First-principles data

An O atom (bonded to 2 Ga and 1 Zn; 2.94 Å from the defect) at an O vacancy holding two H (charge 0; as two H on metals; the missing O was bonded to 1 In, 1 Ga and 1 Zn; nearest metals Ga at 2.0 Å, Zn at 2.2 Å, In at 2.2 Å, Ga at 3.0 Å and Zn at 3.7 Å) in InGaZnO$_4$ (amorphous, low density, 4.75 g/cm³) was studied in HSE06 on r2SCAN geometries (remark: such values missed their lab check; a learned potential made the glass), where its quadrupole coupling C_Q of ¹⁷O equals 5.30 MHz.